Compound & Symmetry & System & Method & Remark & Result & measured \\
\hline
trigonal AlSe$_3$Si(10$\bar{1}$2) surface & P$\bar{3}$1m, no. 162 & terminated by a half-occupied layer of Se, with a half-occupied layer of Se, AlSi, a half-occupied layer of Se and 2 Se beneath, from the bulk band edges & r2SCAN+rVV10 & - & electron affinity 4.00 eV & - \\
ReOF4 & C2/c & (20-1) surface, ending in F over OF & r2SCAN+rVV10 & - & outer atoms move out from slab middle (F) 0.04 Å & - \\
rhombohedral CuS$_3$Sb(01$\bar{1}$2) surface & R$\bar{3}$, no. 148 & S-terminated, with Sb beneath & r2SCAN+rVV10 & - & surface energy 0.41 J/m2 & - \\
hexagonal Ca$_3$InNa$_3$P$_4$(11$\bar{2}$0) surface & P6$_3$mc, no. 186 & terminated by Na (out of NaCa), with P, Ca (out of NaCa) and NaCaInP$_2$ beneath, from the bulk band edges & r²SCAN & - & electron affinity 1.35 eV & - \\
m-zirconium dioxide & - & ($\mathrm{O_{i}}$ + $\mathrm{Nb_{Zr}}$) complex & HSE06 & shallow levels aren't counted & highest stable charge 2 e & - \\
orthorhombic FePd$_5$(001) surface & Cmmm, no. 65 & FePd$_2$-terminated, with 3 Pd beneath & r²SCAN & - & work function 4.70 eV & - \\
o-hafnia & Pca2$_1$, no. 29 & ($\mathrm{Y_{Hf}}$ + $\mathrm{Y_{Hf}}$) complex & HSE06 & the host may rearrange around Y_Hf–Y_Hf(+2) & net spin moment (charge +2) 2 μB & - \\
BaMg2Sb2 & P-3m1 & - & r2SCAN+rVV10 & - & energy above hull 0.0 meV/atom; cohesive energy 3.25 eV/atom; density 4.44 g/cm³; formation energy with spin-orbit coupling -0.958 eV/atom & density = 4.47 g/cm³ (Al2CaSi2 type, X-ray density) \\
wurtzite AlN & P63mc & Ca on Al's site next to Zr on Al's site & HSE06 & - & transition level above valence band (+2/+1) 0.14 eV; transition level below conduction band (+2/+1) 5.46 eV; transition level above valence band (+1/0) 0.63 eV; transition level below conduction band (+1/0) 4.96 eV; transition level above valence band (0/-1) 5.09 eV; transition level below conduction band (0/-1) 0.51 eV & - \\
rhombohedral HgMgTe$_2$ & R3m, no. 160 & $\mathrm{V_{Hg}}^{0}$, Hg-rich & r2SCAN+rVV10 & - & unrelaxed formation energy 2.31 eV; change of net moment 0.0 μB & - \\
tetragonal Al$_8$Cr$_4$La(101) surface & I4/mmm, no. 139 & terminated by a half-occupied layer of Al, with Al and Cr$_2$Al$_2$ beneath and, on the other side, terminated by a half-occupied layer of Al, with LaCr$_2$Al$_2$ beneath & r²SCAN & - & mean surface energy 1.52 J/m²; mean tensile surface stress averaged over directions 0.4 N/m & - \\
orthorhombic CMg$_4$N$_4$(210) surface & Pnma, no. 62 & Mg-terminated, with 2 N beneath, from the bulk band edges & r²SCAN & - & electron affinity 1.65 eV & - \\
monoclinic CdSeTeZn(010) surface & Cc, no. 9 & CdTe-terminated, with ZnSe beneath, from the bulk band edges & r2SCAN+rVV10 & - & ionization potential 5.61 eV & - \\
RbZn2(HPO4)(PO4) & P-1 & interstitial Zn & DD-RSH-CAM & further charges may be stable & transition level above valence band (+2/0) 5.27 eV; transition level below conduction band (+2/0) 3.88 eV & - \\
B-tantala & - & $\mathrm{B_{Ta}}$ & r2SCAN with HSE06 band edges & - & transition level above valence band (+4/+3) 0.19 eV; transition level below conduction band (+4/+3) 4.50 eV; transition level above valence band (+3/+2) 1.12 eV; transition level below conduction band (+3/+2) 3.57 eV; transition level above valence band (+2/+1) 1.15 eV; transition level below conduction band (+2/+1) 3.54 eV & - \\
orthorhombic STO (SrTiO$_3$) & Imma, no. 74 & $\mathrm{N_{O}}$, site 8g at 0.25 0.51 0.25, in the growth that favours it most & r2SCAN with HSE06 band edges & further charges may be stable; By its imaginary polar vibration the perfect crystal would distort at 0 K, and these numbers are for the undistorted form & formation energy with Fermi level in mid gap 1.85 eV & - \\
Gd2Ti4O11 & C2/c & (100) surface, ending in O over Gd & r²SCAN & - & moment within spheres of topmost atoms (Gd) 6.81 μB & - \\
Heusler GaIr$_2$Mn(100) surface & - & MnGa-terminated, with 2 Ir beneath & r²SCAN & - & work function 3.00 eV & - \\
beta-Ga2O3 & C2/m & Ca on Ga's site next to Zn on Ga's site & HSE06 & - & binding energy (positive if they attract) (Fermi level at mid-gap) -0.40 eV; binding energy (positive if they attract) (Fermi level at the conduction band's bottom) -0.40 eV; binding energy (positive if they attract) (between neutral defects) 0.39 eV & - \\
tetragonal Hf$_3$O$_8$Zr & I$\bar{4}$2m, no. 121 & $\mathrm{Nb_{Hf}}$, site 2a at 0 0 0 & DD-RSH-CAM & - & transition level above valence band (+1/0) 4.39 eV; transition level below conduction band (+1/0) 2.82 eV; transition level above valence band (0/-1) 4.94 eV; transition level below conduction band (0/-1) 2.27 eV & - \\
orthorhombic GaInN$_2$(010) surface & Pmc2$_1$, no. 26 & InN-terminated, with Ga beneath, from the bulk band edges & r²SCAN & - & ionization potential 5.29 eV & - \\
sillimanite (Al$_2$O$_5$Si) & Pnma, no. 62 & $\mathrm{Al_{Si}}$, in the growth that favours it most & r2SCAN with HSE06 band edges & - & formation energy with Fermi level at valence band top (charge +1) 2.34 eV; formation energy with Fermi level at valence band top (charge 0) 2.14 eV; formation energy with Fermi level at valence band top (charge -1) 3.77 eV & - \\
orthorhombic BCoMgO$_4$ & Pnma, no. 62 & $\mathrm{Pr_{Mg}}$ & HSE06 & 4f levels left out & transition level above valence band (+1/0) 3.24 eV; transition level below conduction band (+1/0) 1.16 eV & - \\
BaAs2 & Pc & As vacancy, site 2a at 0.11 0.49 0.24 & r2SCAN+rVV10 with HSE06 band edges & - & zero phonon line (electron capture at charge 0) 0.45 eV; relaxation energy (electron capture at charge 0) 0.53 eV; mean phonon energy (electron capture at charge 0) 7 meV; lower bound on the Huang Rhys factor (electron capture at charge 0) 74.7; classical barrier to nonradiative capture (electron capture at charge 0) 0.00 eV & - \\